DFT results

HSE06 hybrid DFT gives Zn at the Ge position (Zn(Ge)) (next to 2 Ge, 3 Mo, 3 Si and 2 W) in ordered W₀.₅Mo₀.₅Si₀.₅Ge₁.₅ (space group No. 38) (site fraction 1/18) a density of states within about 0.4 eV of the Fermi level of 0.212 states/eV per atom. optB86b-vdW gives Na at the Mg position (Na(Mg)) in Pd₃MgO₆ (space group No. 65) (site fraction 1/4) (remark: doubtful: it includes the strain energy of another functional's geometry) a substitution energy of 3.33 eV. r2SCAN meta-GGA gives a neutral Ag-on-Sc antisite (8-fold site) in Sc4Ag2CuAl (space group R-3m) (32-atom cell) a density of states within about 0.4 eV of the Fermi level of 0.729 states/eV per atom. HSE06 hybrid DFT gives Na2FeBr4 (space group Cmmm) a calculated widest gap near the Fermi level of 3.908 eV, a calculated gap between filled and empty levels of 3.908 eV and a largest spin moment on one atom of 3.712 μB.